Q: What does DD-PBE0 on HSE06 geometries give for Ge on Zr's site next to Ge on Zr's site in monoclinic ZrO2 (space group P21/c) (charge +1, spin 1/2, about Ci symmetry, nucleus: Zr with 7 O at 2.05 to 2.30 Å, 4.52 Å from the atom with the most spin, mean of 2 alike) (remark: the isotropic part is numerically unsure by about 3 MHz; the isotropic part lacks core polarization)?
A: The isotropic ⁹¹Zr hyperfine coupling a is -0.58 MHz.

Task: estimate the DD-PBE0 on HSE06 geometries result for the complex formed by Hf-site Sc and O-site N (ScHf–NO) in ordered Hf$_{0.5}$Zr$_{0.5}$O$_2$ (space group Pc) (polar orthorhombic phase, Hf and Zr in alternate (001) planes, charge +1, spin 1/2, on the O site with 2 Hf and 1 Zr at a mean 2.11 Å, about C1 symmetry, nucleus: Zr with 6 O at 2.04 to 2.24 Å and 1 N at 2.21 Å, 2.21 Å from the atom with the most spin) (remark: the isotropic part is numerically unsure by about 3 MHz; the isotropic part lacks core polarization).
Answer: isotropic ⁹¹Zr hyperfine coupling a 7.58 MHz